DFT results

At the r2SCAN+rVV10 level, Cu5TeS4 [R-3m] shows a D_calc of 5.32 g cm⁻³, a decomposition energy (negative if stable) of 17 meV/atom and an electronic density of states at the Fermi level N(EF) of 0.54 per eV per atom. At the r2SCAN meta-GGA level, monoclinic PtAgC [#12] shows a D_calc of 12.22 g cm⁻³, a decomposition energy (negative if stable) of 84 meV/atom, an E_coh of 5.36 eV per atom and an electronic density of states at the Fermi level N(EF) of 0.29 per eV per atom. At the r2SCAN meta-GGA level, the (10-11) facet of rhombohedral RbBaNiIrO6 [#166] shows a vacuum work function of 4.19 eV. At the r2SCAN meta-GGA level, cubic Y6Al2O [#225] shows a cell volume per atom of 24.3 A^3/atom. At the r2SCAN meta-GGA level, MgMoN2 [R3m] shows a K0 of 260 GPa. At the r2SCAN meta-GGA level, orthorhombic Mg4Si [#47] shows a cell volume per atom of 22.1 A^3/atom. According to r2SCAN meta-GGA, trigonal NiZrN2 [#156] has a net spin moment of 0.01 μ_B/atom. According to r2SCAN meta-GGA, cubic V4MnCo3 [#229] has a formation energy of -0.14 eV per atom. According to r2SCAN+rVV10, triclinic FeP3N6 [#2] has a cell volume per atom of 10.9 A^3/atom. At the r2SCAN meta-GGA level, orthorhombic TiMnAs [#62] shows a K0 of 114 GPa. At the r2SCAN meta-GGA level, rhombohedral CuVO3 [#167] shows a cell volume per atom of 9.6 A^3/atom. According to PBEsol+DMFT at 600 K with U = 7.2 eV and a fixed double counting, paramagnetic, tetragonal ScCo2Sn [#139] (u: 7.2, double counting: fixed, bands: pbesol, kelvin: 600) has a paramagnetic DMFT band gap of 0.0 eV, a DMFT mass renormalization of 1.97, a Sommerfeld constant per formula unit calculated within DMFT of 32.3 mJ/(mol K²), a maximum persistent local magnetic moment along one axis in the paramagnetic state (DMFT) of 0.50 μ_B and a largest equal-time local moment ⟨m_z²⟩^(1/2) from dynamical mean-field theory (DMFT) of 1.44 μ_B. According to HSE06 hybrid DFT, tetragonal Th2COTe [#119] has a calculated Eg of 1.53 eV. According to r2SCAN+U, monoclinic Cu5Cr2TiO8 [#12] has a D_calc of 5.47 g cm⁻³ and a decomposition energy (negative if stable) of 47 meV/atom. According to r2SCAN+U, Mg4NiMn3O8 [C2/m] has a net spin moment of 0.44 μ_B/atom. At the r2SCAN meta-GGA level, Ge3SiO8 [Cmmm] shows a net spin moment of 0.00 μ_B/atom. According to r2SCANh, monoclinic Lu2MgHfO6 [#14] has a calculated Eg of 4.27 eV. At the r2SCAN meta-GGA level, triclinic NbGe6 [#2] shows a D_calc of 6.17 g cm⁻³, a decomposition energy (negative if stable) of 103 meV/atom, an E_coh of 4.28 eV per atom and an electronic density of states at the Fermi level N(EF) of 0.15 per eV per atom. According to r2SCAN meta-GGA, triclinic CuRuO3 [#1] has a D_calc of 6.88 g cm⁻³, a decomposition energy (negative if stable) of 45 meV/atom, an E_coh of 4.72 eV per atom and an electronic density of states at the Fermi level N(EF) of 0.24 per eV per atom. According to r2SCAN meta-GGA, rhombohedral Ti6C [#148] has a K0 of 131 GPa. At the AFQMC on cohesion (with the RPA's size correction) level, hexagonal BeWN2 [#186] shows an E_coh (AFQMC) of 6.41 eV per atom and a relative correlation contribution to the cohesive energy of 52 %. At the r2SCAN meta-GGA level, orthorhombic PtBe2B2 [#41] shows a net spin moment of 0.00 μ_B/atom. According to r2SCANh, Be4Ga2Ge3SiN10 [C2] has a D_calc of 4.96 g cm⁻³ and a decomposition energy (negative if stable) of 37 meV/atom. At the r2SCAN+U+rVV10 level, orthorhombic CoWO3(SeO4) [#36] shows a formation energy of -1.44 eV per atom. According to r2SCAN+U, Cu3Ni4O7 [P1] has a D_calc of 6.81 g cm⁻³ and a decomposition energy (negative if stable) of 69 meV/atom. At the r2SCAN meta-GGA level, monoclinic CsMgFeH7 [#5] shows an average H2 desorption energy for complete release of 0.66 eV per molecule and a theoretical weight loss on complete H2 release of 3.21 %. According to PBEsol+DMFT at 600 K with a fixed double counting, MnAlGe2 [Cmcm] (double counting: fixed, bands: pbesol, kelvin: 600) has a magnetic-ion character at the poorer band edge in DMFT, set to 0 if gapless or if a wide band determines the gap of 0.00 %. At the r2SCAN meta-GGA level, DyYb [R-3m] shows a D_calc of 8.63 g cm⁻³ and an electronic density of states at the Fermi level N(EF) of 1.626 per eV per atom. According to r2SCAN meta-GGA, tetragonal Zr4C3 [#91] has a D_calc of 6.32 g cm⁻³, a decomposition energy (negative if stable) of 2 meV/atom, an E_coh of 7.45 eV per atom and an electronic density of states at the Fermi level N(EF) of 0.37 per eV per atom. According to r2SCAN+rVV10, monoclinic Ta(CN2)N [#6] has a cell volume per atom of 12.6 A^3/atom. At the the RPA on formation and cohesion (on r2SCAN's orbitals) level, Sc2TiSi3 [Cmcm] (remark: from hcp Ti) shows a RPA formation energy of -0.74 eV per atom. At the r2SCAN+DMFT on the frontier bands at 600 K, paramagnetic level, orthorhombic CaVO3 [Pnma] (bands: r2scan, kelvin: 600) shows a band gap in the paramagnetic state (frontier-band DMFT) of 0.0 eV.